aqueous-phase conversion of [Fe(H₂O)₆]³⁺ to [Fe(C₄H₅NO₄)(H₂O)₃]⁺ by uptake of C₄H₅NO₄²⁻ and loss of 3 H₂O, ligand, in any protonation state: iminodiacetate by LC-ωPBE-D3(BJ)/SMD//B3LYP-D4 with no outer waters (remark: the same calculation in ωB97M-V/SMD missed its lab check; the method's mean absolute error on like measurements is 8.8 log units) -> log10 of the stability constant at 25 °C 37.7
the aqueous equilibrium [Cu(CH2N5)(H2O)] + CH2N5⁻ ⇌ [Cu(CH2N5)2]⁻ + H2O, ligand, in any protonation state: 5-aminotetrazolate by ωB97M-V/SMD//B3LYP-D4 with no outer waters (remark: this method missed its lab check; the method's mean absolute error on like measurements is 8.1 log units) -> log10 of the stability constant at 25 °C 7.6, standard free energy of reaction (ΔG°_r, 25 °C) -43.4 kJ/mol
[Zn(H₂O)₆]²⁺ + CHN₄⁻ = [Zn(CHN₄)(H₂O)₅]⁺ + H₂O (aqueous), ligand, in any protonation state: tetrazolate by r²SCAN-D4/SMD//B3LYP-D4 with 12 explicit outer waters (remark: the same calculation in ωB97M-V/SMD missed its lab check; the method's mean absolute error on like measurements is 1.9 log units) -> log10 of the stability constant at 25 °C 4.9
aqueous equilibrium [Ce(SO4)(H2O)7]⁺ + SO4²⁻ ⇌ [Ce(SO4)2(H2O)6]⁻ + H2O, ligand, in any protonation state: sulfate by ωB97M-V/SMD//B3LYP-D4 with no outer waters (remark: this method missed its lab check; the method's mean absolute error on like measurements is 8.1 log units) -> log10 of the stability constant at 25 °C 9.0, standard free energy of reaction (ΔG°_r, 25 °C) -51.5 kJ/mol
[Zn(H₂O)₆]²⁺ + CHO₂⁻ = [Zn(CHO₂)(H₂O)₅]⁺ + H₂O (aqueous), ligand, in any protonation state: formate by r²SCAN-D4/SMD//B3LYP-D4 with 12 explicit outer waters (remark: the same calculation in ωB97M-V/SMD missed its lab check; the method's mean absolute error on like measurements is 1.9 log units) -> log10 of the stability constant at 25 °C 2.9
displacement of 2 H₂O from [SnCl₂(H₂O)₂] by Cl⁻ to yield [SnCl₃]⁻ in water by r²SCAN-D4/SMD//B3LYP-D4 with no outer waters (remark: the same calculation in ωB97M-V/SMD missed its lab check; the method's mean absolute error on like measurements is 8.8 log units) -> log10 of the stability constant at 25 °C 9.9
aqueous-phase reaction of [Zn(NO₃)(H₂O)₅]⁺ with NO₃⁻ giving [Zn(NO₃)₂(H₂O)₄] + H₂O, ligand, in any protonation state: nitrate by ωB97M-V/SMD//B3LYP-D4 with 12 explicit outer waters (remark: this method missed its lab check; the method's mean absolute error on like measurements is 1.8 log units) -> log10 of the stability constant at 25 °C 1.5, standard free energy of reaction (ΔG°_r, 25 °C) -8.6 kJ/mol
the aqueous equilibrium [Ni(H2O)6]²⁺ + CH3S⁻ ⇌ [Ni(CH3S)(H2O)5]⁺ + H2O, ligand, in any protonation state: methanethiolate by ωB97M-V/SMD//B3LYP-D4 with 12 explicit outer waters (remark: this method missed its lab check; the method's mean absolute error on like measurements is 1.8 log units; a structure keeps a stray imaginary mode) -> log10 of the stability constant at 25 °C 6.3, standard free energy of reaction (ΔG°_r, 25 °C) -36.0 kJ/mol